Computed values

## fluorite CdF2 (#225)
PBEsol results
incompressibility: 108 GPa
measured: bulk modulus = 100.56 GPa (fluorite, 295 K, isothermal, ultrasonic pulse)

## PbFCl-type SrFCl, +2.4% biaxial strain parallel to (001), zero out-of-plane strain
PBE results
conduction-band effective mass: 0.39 m_0

## ordered PbSn0.5Ge0.5 (#115), -3% uniaxial deformation along [110]
r2SCAN results
V/N: 35 Å³ per atom

## HfSiO4 (Cmmm)
PBE results
a-axis lattice constant: 6.377 Å
b-axis length: 6.579 Å
unit cell dimension c: 2.980 Å
theoretical density: 7.186 g/cm^3
mean nearest-neighbor separation: 1.863 Å
minimum distance from Hf to its nearest neighbors: 2.052 Å
measured: HfSiO4 (hafnon (zircon type), I41/amd): density = 6.97 g/cm³